LaMn3Cr4O12 (Im-3) was studied in r2SCAN+U, where its average linear thermal expansivity at T = 300 K from a full QHA calculation with r2SCAN+U equals 5.4 ppm/K and its r²SCAN+U fraction of the positive part of CTE(300 K) compensated by modes with γ$_{i}$ < 0 equals 1 %.

Within r2SCAN+U+rVV10, triclinic Ni$_{2}$SbAsO$_{6}$ (P-1) is found to have an average linear thermal expansivity at T = 300 K from a full QHA calculation with r2SCAN+U of 9.0 ppm/K and a r²SCAN+U fraction of the positive part of CTE(300 K) compensated by modes with γ$_{i}$ < 0 of 3 %.